Computed values

compound; symmetry; system; method; result
C16H11ClO; P1; +1% biaxial strain in the (001) plane, other dimensions held; r2SCAN+D3(BJ); "hole eff. mass (directional harmonic avg.) 2.786 m_0; energy relative to the unstrained structure 0.139 meV/atom; mean in-plane stress (negative in compression) 0.236 GPa"
monoclinic ordered GaI0.5Br0.5; C2/m; under biaxial strain of -1.6% in the (001) plane; r2SCAN+D3(BJ); calculated VBM–CBM gap 0.81 eV